Calculated properties

non-crystalline InGaZnO4 formed by cooling at 3 kelvin per picosecond, Ga atom (bonded to 4 O; 3.86 Å from the defect) at an O vacancy holding one H (charge -1; as H on metal; the missing O was bonded to 1 In, 1 Ga and 2 Zn; nearest metals Ga at 1.2 Å, Ga at 1.7 Å, Ga at 2.8 Å, Zn at 3.0 Å and In at 3.3 Å) | r2SCAN (remark: not checked against measurements; a learned potential made the glass; it may ionize in a larger cell; metals trap two of the electrons, and in HSE06 such forms are almost never as stable as charge +1; without the cell's charged background, about 0.2 eV higher per unit of positive charge; with the core hole its sign may differ) | initial-state Ga 1s core-level binding energy shift relative to the Ga average in the defect-free film -0.19 eV | defect-induced initial-state shift in the Ga 1s binding energy of the same atom 0.11 eV